formula  symmetry  theory  result
ZnIn2CrCl6  Cm  r2SCAN+U+rVV10  mean Bader basin volume V_Bader of Zn 12.5 Å³; mean Bader basin volume V_Bader of In 31.8 Å³; mean Bader basin volume V_Bader of Cr 11.6 Å³; mean Bader basin volume V_Bader of Cl 29.1 Å³
SrCuAgGe2  I-4m2  r²SCAN  N(E_F) 0.30 per eV per atom
Fe₄CaBaO₇  Cc  HSE  calculated E_g 2.06 eV
Nb4RuIr3  Pmmm  r²SCAN  closest Nb–Ir contact distance 2.78 Å; closest Nb–Ru contact distance 2.78 Å